Task: estimate the DFT-r2SCAN result for CaTi<sub>4</sub>N<sub>6</sub> [Cmcm, No. 63].
Answer: m<sub>e</sub>* 1.10 mₑ

Q: What does DFT-r2SCAN give for La(SH)<sub>3</sub> [P6<sub>3</sub>/m, No. 176]?
A: The m<sub>e</sub>* is 1.20 mₑ.